{"formula": "Sc4Hf4Co3IrCu4", "sg": "P-43m", "xc": "BEEF-vdW", "DOS within ~0.4 eV of EF [states/eV per atom]": 0.763}